InC12, sheet / WC (remark: doubtful) / E_vac − EF: 3.57 eV
SnSeTe, 2D sheet, in-plane εxx = εyy = +1% / rev-vdW-DF2 / E_vac − EF: 5.66 eV
GeBiGaTe₄, 2D sheet / DFT (LDA) (remark: doubtful) / E_vac − EF: 4.96 eV
ReTiSe₄, 2D sheet / DFT-PBEsol / E_vac − EF: 5.30 eV
AgSbGa₂S₅, 2D sheet, in-plane εxx = εyy = +1% / PBEsol+D3(BJ) (remark: doubtful: the k-mesh, or the interpolation on it, may be too coarse) / E_vac − EF: 3.90 eV
SnTiTeS₃, 2D sheet / DFT-PBEsol (remark: doubtful) / E_vac − EF: 5.62 eV
Sn₂HfTe₆, 2D sheet / r²SCAN+rVV10 / E_vac − EF: 5.49 eV
indium suboxide (In₂O), 2D sheet / DFT (r2SCAN) / E_vac − EF: 4.38 eV
niobium disulfide (NbS₂), 2D sheet, +2% in-plane uniaxial strain perpendicular to the shortest lattice vector, other dimensions fixed / MS2 / E_vac − EF: 5.43 eV
titanium disulfide (TiS₂), 2D sheet / DFT (LDA) (remark: doubtful) / E_vac − EF: 5.86 eV
NbW₃S₇Se, 2D sheet / SCAN (remark: doubtful) / E_vac − EF: 5.81 eV
Re2S2SeTe, sheet / DFT-PBEsol (remark: doubtful) / E_vac − EF: 4.60 eV
molybdenum ditelluride (MoTe₂), 2D sheet, in-plane εxx = εyy = +3.2% / mBEEF / E_vac − EF: 5.07 eV
TaHfS₂Se₂, 2D sheet, in-plane εxx = εyy = +4.8% / DFT-PBEsol / E_vac − EF: 5.04 eV
OsReO6, sheet, +3.2% biaxial strain in its plane / DFT (r2SCAN) (remark: doubtful) / E_vac − EF: 6.25 eV
GeSeTe, 2D sheet, in-plane εxx = εyy = +0.5% / HSE12s / E_vac − EF: 5.51 eV
WSnSeS3, sheet / DFT (r2SCAN) (remark: doubtful) / E_vac − EF: 5.65 eV
ZrW₃S₇Se, 2D sheet / DFT-PBEsol (remark: doubtful) / E_vac − EF: 5.69 eV
ordered CdSe₀.₅Te₀.₅, 2D sheet / sX-LDA (remark: doubtful: this k-mesh is coarse for a metal) / E_vac − EF: 5.04 eV
ordered Hf₀.₇₅Ti₀.₂₅Te₂, 2D sheet / DFT-PBEsol / E_vac − EF: 4.81 eV
ordered SnSe₀.₅Te₀.₅, 2D sheet, in-plane εxx = εyy = -1.2% / DFT-PBEsol (remark: doubtful) / E_vac − EF: 3.78 eV
Nb2S2SeTe, sheet / DFT-PBEsol (remark: doubtful) / E_vac − EF: 5.61 eV
SnGeBi₄Se₈, 2D sheet, in-plane εxx = εyy = +4% / mTASK (remark: doubtful) / E_vac − EF: 5.94 eV
NiO, sheet, on the lattice of SnO / DFT-PBEsol / E_vac − EF: 5.01 eV